tetragonal Cs2KFeOF5 (I4mm, No. 107) was studied in HSE06, where its theoretical E_gap equals 3.66 eV.
Sr2In2Bi3 (C2/m) was studied in r2SCAN+rVV10, where its atomic volume equals 34.5 A^3/atom.
Within r²SCAN, cubic NaEuAlH6 (F-43m, No. 216) is found to have an opposite-spin valence band edge below the VBM of 2.41 eV and an opposite-spin CBM relative to the overall CBM of 0.47 eV.
monoclinic BaInTaO5 (C2/c, No. 15) was studied in r2SCAN shifted to the HSE06 gap, where its zero-frequency electronic refractive index equals 1.96, its ε_∞ equals 3.84, its index of refraction n for 589 nm light equals 2.00, its Δn(λ → ∞) equals 0.023, its Δn at 589 nm equals 0.027 and its V_d equals 30.